HISS gives ordered Na₀.₂₅Li₁.₇₅O [Imm2] (remark: doubtful: the cell and its end members may not have kept one structure) an alloy formation enthalpy from the P42/mnm parent compounds Li₂O and Na₂O of 30.67 meV atom⁻¹.